DFT results

We ran PBEsol on HSE06 geometries on a pair made of a zirconium dopant on an yttrium site and an oxygen vacancy in bixbyite Y2O3 (charge 0, spin 1/2, on the Y site with 6 O at a mean 2.28 Å, about C1 symmetry, nucleus: Zr with 5 O at 2.08 to 2.32 Å, part of the defect and with the most spin) and found that its quadrupole interaction constant eQV_zz/h for zirconium-91 is -58.5 MHz and its Voronoi spin population of the atom is 0.168 electrons. When a germanium dopant on a zinc site in MgZnO2 in Pmc2_1 (chemically ordered alloy) is calculated with DFT (r2SCAN), the unpaired-spin count for q = +2 is 0.0, the unpaired-spin count for q = +1 is 1 and the unpaired-spin count for q = 0 is 0.0. We ran r²SCAN+rVV10 on a shorted capacitor of tetragonal (P4mm) PbZr0.5Ti0.5O3 (001) between SrO-ended SrVO3(001) electrodes (17 cation planes thick, ending in (Zr,Ti)O2, ordered alloy, cubic perovskite SrVO3 strained to fit the film, abrupt single-domain model, at the interface that the polarization points away from) (remark: not checked against measurements) and found that its Zr(film)–O(electrode) contacts per unit interface area is 3.1 per nm², its smallest interatomic separation between film-side Zr and electrode-side O is 2.25 Å, its mean contact distance d(Zr_film–O_electrode) is 2.25 Å, its Ti(film)–O(electrode) contacts per unit interface area is 3.1 per nm², its smallest interatomic separation between film-side Ti and electrode-side O is 2.31 Å and its mean contact distance d(Ti_film–O_electrode) is 2.31 Å. When an oxygen dopant on an arsenic site in zinc-blende AlAs (spin magnetic moments of 1 and 0 μB in charge states 0 and -1, respectively) is calculated with DD-r²SCAN, the (0/-1) level relative to the valence band maximum is 1.61 eV and the (0/-1) level's depth below the conduction band minimum is 0.74 eV. We ran HSE06 on r²SCAN geometries on an In atom (bonded to 5 O; to 6 O without the defect; 2.44 Å from the defect) at an O vacancy holding one H (charge +1; as H on metal; the missing O was bonded to 1 In and 3 Zn; nearest metals Zn at 1.8 Å, Zn at 1.8 Å, Zn at 2.0 Å, In at 2.4 Å and Ga at 3.6 Å) in amorphous 1:1:4 indium-gallium-zinc oxide (remark: such values missed their lab check, which had only other elements; a learned potential made the glass) and found that its ¹¹⁵In quadrupolar coupling constant C_Q is -230 MHz. When a C atom (in a molecule with no bond to the surface; bonded to H, 2 C and Ru; one of 8 alike) of intact adsorbed Ru(EtCp)2 on amorphous Si3N4 (NH2: 4.3 nm⁻², NH: 4.3 nm⁻²) (adsorbed at a surface density of 0.86 × 10¹⁴ per cm²) is calculated with PBEsol ΔSCF on r²SCAN+rVV10 geometries (remark: its lab check passed, but had no case like this; one small patch, and a learned potential made the glass; the surface is metastable, as it has a lower form), the EB(C 1s) (adsorbate-free surface E_vac = 0, calibrated to one experimental line) is 289.01 eV. We ran HSE06 on r²SCAN geometries on an O atom (bonded to 2 In and 1 Ga; 2.99 Å from the defect) at an O vacancy holding one H (charge -1; as H on metal; the missing O was bonded to 1 In, 1 Ga and 2 Zn; nearest metals Ga at 1.8 Å, Zn at 2.1 Å, In at 2.4 Å, Zn at 2.7 Å and Ga at 3.2 Å) in amorphous In-Ga-Zn oxide (In:Ga:Zn = 3:2:1) (remark: such values missed their lab check; a learned potential made the glass; it may ionize in a larger cell; metals trap two of the electrons, and in HSE06 such forms are almost never as stable as charge +1) and found that its NQCC C_Q for ¹⁷O is 5.03 MHz. We ran ωB97X-D3(BJ) on gaseous Cu(acac)(C2Me2)⁺ (doublet, cation of: (acetylacetonato)(2-butyne)copper) and found that its zero-point vibrational energy is 5.442 eV. We ran r²SCAN ΔSCF on r²SCAN+rVV10 geometries on an N atom (bonded to 2 H and C, and to Hf of the surface) of intact adsorbed tBuNH2 on amorphous HfO2 with 6.7 OH per nm² (coverage 0.84 per nm²) (remark: not checked against measurements; one small patch, and a learned potential made the glass) and found that its core-level N 1s binding-energy shift (relative to N bonded to 2 H and C in gaseous tBuNH2) is -0.33 eV, its initial-state part of the N 1s shift (relative to N bonded to 2 H and C in gaseous tBuNH2) is 1.27 eV and its final-state (screening) part of the N 1s shift (relative to N bonded to 2 H and C in gaseous tBuNH2) is -1.60 eV. We ran DFT (r2SCAN) on Sn at the coincidence interface of Ru(0001) with Si-terminated 3C-SiC(111) (substituting for Ru 1.2 Å from the interface plane, one solute atom per 0.76 nm², matched at 4:3 surface cells, rotated by 30°, SiC strained by 1.4% and 1.4%) (remark: not checked against measurements; an idealized interface, with no sites tried inside the SiC) and found that its E_seg relative to a substitutional site in bulk Ru (negative if bound) is -0.56 eV. We ran DFT (r2SCAN) on the Mo_Cu–Ti_Cu defect pair in Cu in Fm-3m (108-site cell, d_pair = 3.60 Å, site-to-site distance 3.57 Å, 4 host neighbors in common) (remark: this method missed its lab check on indium's pairs in Cu and Ag; the interaction reaches far, so further shells and periodic images may matter) and found that its binding energy (positive for attraction) is 0.124 eV. We ran PBEsol ΔSCF on r²SCAN+rVV10 geometries on a C atom (bonded to 2 H and 2 C; one of 2 alike) of intact adsorbed BuPO3H2 on OH-terminated anatase TiO2(001) (4.7 terminal OH nm⁻²) (adsorbed at a surface density of 0.78 × 10¹⁴ per cm²) (remark: not checked against measurements; the real surface's full reconstruction is left out) and found that its core-level C 1s binding-energy shift (relative to C bonded to 2 H and 2 C in gaseous BuPO3H2, a mean over 2 such atoms) is -0.33 eV. When a Cl atom (in CH3AlCl; bonded to Al, and to Ga of the surface) of reacted AlMe2Cl (split into CH3AlCl (on Ga and N) and CH3 (on Ga)) on bare (10-10) face of GaN (adsorbed at a surface density of 1.01 × 10¹⁴ per cm²) is calculated with r²SCAN ΔSCF on r²SCAN+rVV10 geometries (remark: not checked against measurements; other products may be lower), the gas-phase-referenced Cl 2p3/2 CLS (Me2AlCl, Cl bonded to Al) is -0.88 eV, the initial-state part of the Cl 2p3/2 shift (relative to Cl bonded to Al in gaseous AlMe2Cl) is 1.05 eV and the final-state (screening) part of the Cl 2p3/2 shift (relative to Cl bonded to Al in gaseous AlMe2Cl) is -1.93 eV. When I-substituted SnO2 (P42/mnm, O-site dopant fraction x = 2.08%, N_I = 1.1×10²¹ cm⁻³) (periodic charge-neutral dopants, lattice of the undoped crystal from r2SCAN, site point group m, no spin-orbit coupling) is calculated with LAK on r²SCAN geometries (remark: not checked against measurements; another form is close in energy, and other methods may prefer it), the calculated in-gap impurity band centroid above the valence band edge is 0.23 eV, the calculated E_bottom(in-gap impurity band) − EV is 0.08 eV, the calculated maximum energy of the in-gap impurity band (IB), referenced to Ev is 0.39 eV, the occupancy of the in-gap impurity band is 100 %, the I-projected weight of the in-gap impurity band is 25 % and the combined contribution of the sites adjacent to the I dopant to the in-gap defect band is 5 %. We ran r²SCAN+rVV10 with HSE06 band edges on interstitial Pt in Al4Sb3As in P-43m (an ordered alloy, in the growth that favours it most, with chemical potentials relative to the elements of -1.91 eV for Pt) (remark: a lower state may be missing; not checked against measurements) and found that its E_f(q = +1, EF = E_VBM) is 2.44 eV, its E_f(q = 0, EF = E_VBM) is 2.63 eV, its E_f(q = -1, EF = E_VBM) is 4.10 eV, its E_f(q = -2, EF = E_VBM) is 5.52 eV and its formation energy for EF in the middle of the band gap is 2.63 eV. When isolated Ru_ad on Pt(111) (biaxial tension, ε = 1.5%) is calculated with r²SCAN+rVV10 (remark: this method missed its lab check on metal adatoms; the slab's magnetism may be an artefact), the energy of adsorption from the free atom (negative for stable adsorption) is -4.966 eV.